HSEsol gives Au2S (Pn-3m) a theoretical least direct gap of 2.70 eV and a density of 9.80 g/cm³. As measured, it has a density of 11 g/cm³ (cubic, 298 K).

DFT-HSE06 predicts that CuHg$_2$AsS$_4$ (Cm) has a theoretical least direct gap of 2.13 eV and a theoretical band gap with spin-orbit coupling of 1.99 eV.